First-principles data

## (0001) face of alpha-quartz SiO2 bearing 9.7 fluorine atoms per square nanometer, etch step (*O)2SiF2 + HF(g) + HF(g) → (*O)SiF3 + *OH + HF(g) (HF breaking the Si-O back bond, with a second HF as the proton's relay), 1.44 nm² surface cell
HSE06-D3(BJ)//r2SCAN+rVV10 results
remark: one edge is a state of the slab's back
theoretical gap of the thin slab with its surface states (before the step): 7.75 eV
highest occupied level of the slab (before the step, relative to vacuum): -10.33 eV
lowest unoccupied level of the slab (before the step, relative to vacuum): -2.58 eV
theoretical gap of the thin slab with its surface states (after the step, with any gaseous product gone): 7.74 eV
highest occupied level of the slab (after the step, with any gaseous product gone, relative to vacuum): -10.37 eV
lowest unoccupied level of the slab (after the step, with any gaseous product gone, relative to vacuum): -2.63 eV

## otherwise H-terminated Si(110), reaction Si2Cl6(g) → SiCl3* + SiCl3* (dissociative adsorption) at two bonded surface atoms (bare Si and bare Si), 1.25 nm² supercell
HSE06-D3(BJ)//r2SCAN+rVV10 results
remark: its k-points omit Γ, so the gap may be too wide
theoretical gap of the thin slab with its surface states (before the step): 1.40 eV
highest occupied level of the slab (before the step, relative to vacuum): -5.36 eV
lowest unoccupied level of the slab (before the step, relative to vacuum): -3.96 eV
theoretical gap of the thin slab with its surface states (after the step, with any gaseous product gone): 2.47 eV
highest occupied level of the slab (after the step, with any gaseous product gone, relative to vacuum): -6.07 eV
lowest unoccupied level of the slab (after the step, with any gaseous product gone, relative to vacuum): -3.60 eV